Calculated properties

formula & space group & method & result \\
\hline
BaLaMg$_2$Ru & P4/mmm, no. 123 & r²SCAN & per-atom electron population of the occupied Ru(4d) states 7.8; centroid of the occupied Ru 4d PDOS (E$_F$ = 0) -2.00 eV \\
Sc$_4$IrPd$_2$Zn & R-3m, no. 166 & r²SCAN & per-atom electron population of the occupied Sc(3d) states 1.9; centroid of the occupied Sc 3d PDOS (E$_F$ = 0) -2.35 eV; per-atom electron population of the occupied Ir(5d) states 8.1; centroid of the occupied Ir 5d PDOS (E$_F$ = 0) -2.95 eV; per-atom electron population of the occupied Pd(4d) states 9.3; centroid of the occupied Pd 4d PDOS (E$_F$ = 0) -3.66 eV \\
MnPd$_4$Sb & C2/m, no. 12 & r²SCAN & per-atom electron population of the occupied Mn(3d) states 5.4; centroid of the occupied Mn 3d PDOS (E$_F$ = 0) -3.22 eV; per-atom electron population of the occupied Pd(4d) states 9.4; centroid of the occupied Pd 4d PDOS (E$_F$ = 0) -2.92 eV; per-atom electron population of the occupied Sb(5s) states 1.6; centroid of the occupied Sb 5s PDOS (E$_F$ = 0) -10.19 eV \\
La$_2$GaBi$_4$ & P-4m2, no. 115 & r²SCAN+rVV10 & per-atom electron population of the occupied La(5d) states 2.1; per-atom electron population of the occupied La(4f) states 0.2; centroid of the occupied La 4f PDOS (E$_F$ = 0) -1.44 eV; per-atom electron population of the occupied Ga(4s) states 1.2; centroid of the occupied Ga 4s PDOS (E$_F$ = 0) -6.96 eV; per-atom electron population of the occupied Ga(4p) states 2.0 \\
CaAg$_2$Au$_2$ & I4/mmm, no. 139 & r²SCAN & per-atom electron population of the occupied Ag(4d) states 9.9; centroid of the occupied Ag 4d PDOS (E$_F$ = 0) -4.68 eV; per-atom electron population of the occupied Au(5d) states 9.8; centroid of the occupied Au 5d PDOS (E$_F$ = 0) -4.60 eV \\
Rb4Zn7As7 & Cmcm & r²SCAN+rVV10 & per-atom electron population of the occupied Rb(4p) states 6.0; centroid of the occupied Rb 4p PDOS (E$_F$ = 0) -11.87 eV; per-atom electron population of the occupied Zn(3d) states 10; centroid of the occupied Zn 3d PDOS (E$_F$ = 0) -7.19 eV; per-atom electron population of the occupied As(4s) states 1.8; centroid of the occupied As 4s PDOS (E$_F$ = 0) -10.51 eV \\
WPd$_{12}$In$_3$ & P4/mmm, no. 123 & r²SCAN & per-atom electron population of the occupied In(5p) states 1.9; centroid of the occupied In 5p PDOS (E$_F$ = 0) -3.65 eV \\
LaCu$_2$Ag & Cmcm, no. 63 & r²SCAN & per-atom electron population of the occupied La(5d) states 2.3; centroid of the occupied La 5d PDOS (E$_F$ = 0) -2.33 eV; per-atom electron population of the occupied La(4f) states 0.2; centroid of the occupied La 4f PDOS (E$_F$ = 0) -2.00 eV; per-atom electron population of the occupied Cu(3d) states 9.7; centroid of the occupied Cu 3d PDOS (E$_F$ = 0) -3.11 eV \\
Zr$_4$Nb$_2$C$_3$S$_3$ & C2/c, no. 15 & r²SCAN & per-atom electron population of the occupied S(3p) states 4.6; centroid of the occupied S 3p PDOS (E$_F$ = 0) -5.34 eV \\
Rb14Ba2O9 & P-3 & r²SCAN+rVV10 & per-atom electron population of the occupied Rb(4p) states 6.0; Rb 4p-band center vs. VBM (occupied states) -11.03 eV; per-atom electron population of the occupied Ba(5p) states 5.9; Ba 5p-band center vs. VBM (occupied states) -10.84 eV; per-atom electron population of the occupied O(2p) states 5.4; O 2p-band center vs. VBM (occupied states) -0.50 eV \\
Y$_2$CuGa$_2$ & P4/mbm, no. 127 & r²SCAN & per-atom electron population of the occupied Ga(4p) states 2.4; centroid of the occupied Ga 4p PDOS (E$_F$ = 0) -1.99 eV \\
AgPb$_2$Cl$_6$ & P4$_2$/mnm, no. 136 & r²SCAN+rVV10 & per-atom electron population of the occupied Ag(4d) states 9.7; centroid of the occupied Ag 4d PDOS (E$_F$ = 0) -2.64 eV; per-atom electron population of the occupied Pb(6s) states 1.9; centroid of the occupied Pb 6s PDOS (E$_F$ = 0) -6.37 eV; per-atom electron population of the occupied Pb(6p) states 1.3; per-atom electron population of the occupied Cl(3p) states 5.5 \\
Zr$_3$Ni$_4$Sb$_4$ & I-42m, no. 121 & r²SCAN & per-atom electron population of the occupied Zr(4d) states 3.2; Zr 4d-band center vs. VBM (occupied states) -2.29 eV; per-atom electron population of the occupied Ni(3d) states 8.9; Ni 3d-band center vs. VBM (occupied states) -1.88 eV; per-atom electron population of the occupied Sb(5s) states 1.6; Sb 5s-band center vs. VBM (occupied states) -9.69 eV \\
RbNbO3 & P-1 & r²SCAN & per-atom electron population of the occupied Rb(4p) states 6.0; Rb 4p-band center vs. VBM (occupied states) -8.84 eV; per-atom electron population of the occupied Nb(4d) states 2.6; Nb 4d-band center vs. VBM (occupied states) -3.01 eV; per-atom electron population of the occupied O(2p) states 4.9; O 2p-band center vs. VBM (occupied states) -1.71 eV \\
As3Se2 & R-3m & r²SCAN+rVV10 & per-atom electron population of the occupied As(4s) states 1.8; centroid of the occupied As 4s PDOS (E$_F$ = 0) -10.55 eV; per-atom electron population of the occupied As(4p) states 3.0; per-atom electron population of the occupied Se(4p) states 4.3; centroid of the occupied Se 4p PDOS (E$_F$ = 0) -2.73 eV \\
Mg2GaAl & P21/m & r²SCAN & per-atom electron population of the occupied Ga(4s) states 1.4; centroid of the occupied Ga 4s PDOS (E$_F$ = 0) -6.54 eV; per-atom electron population of the occupied Ga(4p) states 3.1; centroid of the occupied Ga 4p PDOS (E$_F$ = 0) -2.73 eV; per-atom electron population of the occupied Al(3p) states 2.8; centroid of the occupied Al 3p PDOS (E$_F$ = 0) -2.75 eV \\
Sr$_2$PtZnN & P2$_1$/m, no. 11 & r²SCAN & per-atom electron population of the occupied Pt(5d) states 9.6; centroid of the occupied Pt 5d PDOS (E$_F$ = 0) -2.81 eV; per-atom electron population of the occupied Zn(3d) states 9.9; centroid of the occupied Zn 3d PDOS (E$_F$ = 0) -7.41 eV; per-atom electron population of the occupied N(2p) states 4.7; centroid of the occupied N 2p PDOS (E$_F$ = 0) -2.29 eV \\
Ag$_3$IrF$_6$ & P2$_1$/c, no. 14 & r²SCAN & per-atom electron population of the occupied Ag(4d) states 9.9; Ag 4d-band center vs. VBM (occupied states) -2.03 eV; per-atom electron population of the occupied Ir(5d) states 7.0; Ir 5d-band center vs. VBM (occupied states) -1.85 eV; per-atom electron population of the occupied F(2p) states 5.6; F 2p-band center vs. VBM (occupied states) -5.44 eV \\
Nb$_6$Mn$_5$Ru & Immm, no. 71 & r²SCAN & per-atom electron population of the occupied Nb(4d) states 4.2; centroid of the occupied Nb 4d PDOS (E$_F$ = 0) -3.03 eV; per-atom electron population of the occupied Mn(3d) states 5.9; centroid of the occupied Mn 3d PDOS (E$_F$ = 0) -2.07 eV; per-atom electron population of the occupied Ru(4d) states 7.2; centroid of the occupied Ru 4d PDOS (E$_F$ = 0) -3.60 eV \\
NaAgZnCl$_4$ & Imma, no. 74 & r²SCAN & per-atom electron population of the occupied Ag(4d) states 9.9; Ag 4d-band center vs. VBM (occupied states) -1.60 eV; per-atom electron population of the occupied Zn(3d) states 10; Zn 3d-band center vs. VBM (occupied states) -5.99 eV; per-atom electron population of the occupied Cl(3p) states 5.7; Cl 3p-band center vs. VBM (occupied states) -2.53 eV \\
Ag$_3$Ga$_2$Al & Pmmn, no. 59 & r²SCAN & per-atom electron population of the occupied Al(3p) states 2.2; centroid of the occupied Al 3p PDOS (E$_F$ = 0) -4.26 eV \\
Y$_7$AgS$_5$ & Cmcm, no. 63 & r²SCAN & per-atom electron population of the occupied Ag(4d) states 9.7; centroid of the occupied Ag 4d PDOS (E$_F$ = 0) -5.15 eV; per-atom electron population of the occupied Y(4d) states 2.1; per-atom electron population of the occupied S(3p) states 4.6; centroid of the occupied S 3p PDOS (E$_F$ = 0) -5.44 eV \\
KTlBr4 & Pnna & r²SCAN+rVV10 & per-atom electron population of the occupied K(3p) states 6.0; K 3p-band center vs. VBM (occupied states) -11.71 eV; per-atom electron population of the occupied Tl(6s) states 1.1; Tl 6s-band center vs. VBM (occupied states) -5.59 eV; per-atom electron population of the occupied Tl(6p) states 1.4; per-atom electron population of the occupied Br(4p) states 5.4 \\
Ca$_2$RuPtN & P4/mmm, no. 123 & r²SCAN & per-atom electron population of the occupied Ru(4d) states 7.1; centroid of the occupied Ru 4d PDOS (E$_F$ = 0) -2.16 eV; per-atom electron population of the occupied Pt(5d) states 9.5; centroid of the occupied Pt 5d PDOS (E$_F$ = 0) -2.41 eV; per-atom electron population of the occupied N(2p) states 4.2; centroid of the occupied N 2p PDOS (E$_F$ = 0) -4.57 eV \\
Er11In6Ge4 & I4/mmm & r²SCAN & per-atom electron population of the occupied Er(5d) states 2.0; centroid of the occupied Er 5d PDOS (E$_F$ = 0) -1.89 eV; per-atom electron population of the occupied In(5s) states 1.1; centroid of the occupied In 5s PDOS (E$_F$ = 0) -5.62 eV; per-atom electron population of the occupied In(5p) states 2.4; centroid of the occupied In 5p PDOS (E$_F$ = 0) -2.06 eV \\
GeSe2 & Ibam & r²SCAN+rVV10 & per-atom electron population of the occupied Ge(4s) states 1.3; Ge 4s-band center vs. VBM (occupied states) -9.21 eV; per-atom electron population of the occupied Ge(4p) states 2.2; per-atom electron population of the occupied Se(4p) states 4.4; Se 4p-band center vs. VBM (occupied states) -2.11 eV \\
Tl$_3$Er$_2$YSe$_6$ & C2/m, no. 12 & r²SCAN+rVV10 & per-atom electron population of the occupied Tl(6s) states 1.9; Tl 6s-band center vs. VBM (occupied states) -5.02 eV; per-atom electron population of the occupied Tl(6p) states 0.9; per-atom electron population of the occupied Er(5d) states 1.8; per-atom electron population of the occupied Y(4d) states 1.8; per-atom electron population of the occupied Se(4p) states 4.7 \\
Ba$_3$Zn$_4$Sn$_4$ & Immm, no. 71 & r²SCAN & per-atom electron population of the occupied Ba(5p) states 6.0; centroid of the occupied Ba 5p PDOS (E$_F$ = 0) -13.94 eV; per-atom electron population of the occupied Zn(3d) states 10; centroid of the occupied Zn 3d PDOS (E$_F$ = 0) -7.60 eV; per-atom electron population of the occupied Sn(5s) states 1.7; centroid of the occupied Sn 5s PDOS (E$_F$ = 0) -7.45 eV \\
Zr$_6$ZnGa$_2$ & P-62m, no. 189 & r²SCAN & per-atom electron population of the occupied Ga(4p) states 2.5; centroid of the occupied Ga 4p PDOS (E$_F$ = 0) -1.82 eV \\
BaMg5Au3 & Cmcm & r²SCAN & per-atom electron population of the occupied Ba(5p) states 6.0; centroid of the occupied Ba 5p PDOS (E$_F$ = 0) -14.03 eV; per-atom electron population of the occupied Au(5d) states 9.8; centroid of the occupied Au 5d PDOS (E$_F$ = 0) -4.98 eV \\
HfTi$_2$Ni$_3$PdAs$_4$ & Pm, no. 6 & r²SCAN & per-atom electron population of the occupied Pd(4d) states 9.1; centroid of the occupied Pd 4d PDOS (E$_F$ = 0) -4.26 eV; per-atom electron population of the occupied As(4s) states 1.6; centroid of the occupied As 4s PDOS (E$_F$ = 0) -12.23 eV; per-atom electron population of the occupied As(4p) states 3.8; centroid of the occupied As 4p PDOS (E$_F$ = 0) -4.43 eV \\
CuFeCrS4 & P4122 & r²SCAN & per-atom electron population of the occupied S(3p) states 4.7; centroid of the occupied S 3p PDOS (E$_F$ = 0) -3.95 eV \\